DFT results

Formula	Symmetry	System	Method	Energy of formation [eV]
Al$_2$B$_3$N$_5$	Cm	neutral Al-site vacancy (VAl) (site 2 of 2), 30-atom supercell, elemental reference states	PET-OMat-S (machine-learned potential)	6.77